Task: estimate the HSE06 result for the F interstitial in gallium mononitride (charge 0, spin 1/2, about Cs symmetry, nucleus: Ga with 4 N at 1.93 to 1.95 Å, 4.1 Å from the atom with the most spin, mean of 2 alike) (remark: this charge is never the stable one; the sign means little, as η is near 1).
Answer: quadrupole coupling eQVzz/h of ⁶⁹Ga -1.42 MHz and field-gradient asymmetry η 0.92

Task: estimate the r2SCAN on HSE06 geometries result for P on O's site in β-Ga2O3 in C2/m (charge 0, spin 1/2, on the O site with 3 Ga at a mean 1.91 Å, about Cs symmetry, nucleus: Ga with 6 O at 1.94 to 2.08 Å, 4.51 Å from the atom with the most spin, mean of 2 alike) (remark: this charge is never the stable one).
Answer: quadrupole coupling eQVzz/h of ⁶⁹Ga 10.9 MHz and net spin on the atom (in its Voronoi cell) 0.003 electrons

Q: What does DD-PBE0 on HSE06 geometries give for the F–F complex (F(O)–F(i)) in indium gallium zinc oxide in P2/m (Ga and Zn ordered in rows, charge +1, spin 1/2, on the O site with 2 Ga and 2 Zn at a mean 1.99 Å, about C1 symmetry, nucleus: Ga with 5 O at 1.89 to 2.09 Å, 3.5 Å from the atom with the most spin) (remark: the sign means little, as η is near 1)?
A: The quadrupole coupling eQVzz/h of ⁶⁹Ga is 7.54 MHz.